Simulation summary

melt-quenched amorphous InGaZnO₄ (quench rate 270 K/ps), O atom (bonded to 2 In and 1 Zn; 3.87 Å from the defect) at an O vacancy (charge 0; the missing O was bonded to 1 In, 1 Ga and 2 Zn; nearest metals Ga at 1.7 Å, In at 1.8 Å, Zn at 2.5 Å, Zn at 2.6 Å and Ga at 3.4 Å) by r²SCAN (remark: such values missed their lab check; a learned potential made the glass) -> nuclear quadrupole coupling constant C_Q of ¹⁷O 5.70 MHz, electric field gradient asymmetry parameter 0.51